Simulation summary

Crystal  Space group  Case  Theory  Remark  me* [m_0]
monoclinic SnSiO4  C2  biaxial ε∥ = +1.2%, (010) plane  mBJ  -  0.90
monoclinic GeSi2N4  Pm  biaxial ε∥ = -0.75%, (100) plane  PBEsol  -  0.40
cubic zinc phosphide  Ia-3  -  PBE  doubtful: the gap is so narrow that the bands may be inverted  0.14
cubic double perovskite BYNO  -  biaxial ε∥ = -0.75%, (001) plane  r²SCAN  doubtful  0.70
hexagonal delafossite copper scandium oxide  -  -  PBEsol  -  0.99
monoclinic HfTi2SiO8  Pm  [010] axis strained uniaxially by +1.5%  LDA  doubtful: the differences between the cells may be largely numerical noise or rounding  1.10
BaMg2P2  P-3m1  +0.75% biaxial strain in the (0001) plane  optB88-vdW  -  0.40
K2NaAlF6  Fm-3m  +1% biaxial strain in the (111) plane  PBE  -  0.54
Ge2SSe  -  sheet  WC  doubtful  0.19
trigonal Mg6S5Te  P3m1  -  PBEsol  -  0.24
trigonal NaBiSeTe  P3m1  -  PBE  -  0.40
tetragonal ZrGe3O8  P-4m2  -  PBE  -  0.38
orthorhombic HfGeTi2O8  Pmm2  (001) in-plane biaxial strain of -3%, no out-of-plane cell relaxation  r²SCAN+rVV10  -  3.17
tetragonal CsRbSCl6  P42/mmc  -  WC  -  0.59
Sn2S3Se  Ima2  +2% biaxial strain in the (001) plane  GLLB-SC  -  0.42
monoclinic strontium gallium arsenide (SrGa2As2)  P21/c  biaxial ε∥ = -3%, (001) plane  PBEsol  -  0.28
InGa2Al2P5  Imm2  -1.2% biaxial strain in the (010) plane  vdW-DF-cx  -  0.29
w-boron nitride  -  biaxial ε∥ = -1.6%, (11-20) plane  PBEsol  -  0.40
monoclinic indium gallium nitride (InGa5N6)  Cm  biaxial ε∥ = -1%, (001) plane  PBE  -  0.13
orthorhombic Hf3GeO8  Amm2  -  LDA  -  0.61
Ca2SbI  P3m1  -  PBE  -  0.68
orthorhombic Ge2HfTiO6  Pmm2  -  PBE  -  0.47
GaAl2N3  P3m1  +3% shear strain between [11-20] and [1-100]  PBEsol  doubtful  0.38
alpha-germanium selenide  Pnma  -  rev-vdW-DF2  -  0.23
rhombohedral lead magnesium sulfide (PbMgS2)  R3m  -  PBE  -  0.78
rhombohedral perovskite BiAlO3  -  [0001] axis strained uniaxially by -2.4%  vdW-DF2  -  0.44
monoclinic yttrium scandium aluminum nitride (YSc3Al2N6)  C2  biaxial ε∥ = +1%, (001) plane  r²SCAN  -  0.35
anatase-type zirconia  -  (110) in-plane biaxial strain of -3%, no out-of-plane cell relaxation  PBEsol  -  0.56
trigonal YLiOS  P3m1  -  PBE  -  0.82
orthorhombic magnesium zinc oxide (MgZn7O8)  Amm2  -  PBEsol  -  0.16
In2SeS  P-6m2  -  LDA  -  0.07
monoclinic WSeTe  Cm  (001) in-plane biaxial strain of +1.6%, no out-of-plane cell relaxation  rVV10  -  0.55